DFT results

DFT (PBEsol) gives AlZnTi2 (space group I4/mmm) an enthalpy of formation of -0.32 eV/atom.

PET-MAD-S 1.6 (machine-learned potential) predicts that ZnFr4As2 (space group R-3m) has a shear modulus (VRH average) of 3.67 GPa, a VRH Young's modulus of 10.25 GPa, a c11 of 23.19 GPa, a c12 of 14.02 GPa, a c13 of 10.78 GPa and a c33 of 28.91 GPa.

PBEsol+DMFT predicts that Cu4RuTa (space group F-43m) has a max. long-lived d moment (PM state) of 0.107 μ_B, a largest unscreened (instantaneous) d-shell local moment of 1.493 μ_B and a m*/m_band of 1.042.

r2SCAN meta-GGA gives L21 AlCo2Ti (+3.6% biaxial strain in the (001) plane) a frequency of the lowest Γ-point optical mode (negative values denote imaginary frequencies) of 206.3 cm^-1.

DFT (PBEsol) gives SrAg2Sn3 (space group P6/mmm) a frequency of the lowest Γ-point optical mode (negative values denote imaginary frequencies) of 12.77 cm^-1.

DFT (PBEsol) gives Mg2Li2RbCsO4 (space group Cm) (remark: doubtful) a hole conductivity effective mass (directional harmonic mean) of 2.348 mₑ.

HSE06 hybrid DFT gives Ti3Pd (space group I4/mmm) (remark: doubtful: it includes the strain energy of another functional's geometry) an enthalpy of formation of -0.21 eV/atom.

DFT (PBEsol) gives In2CdZn3P2N8 (space group P1) a polycrystalline transverse sound velocity of 3.529 km/s and a Debye temperature from elastic constants of 514.4 K.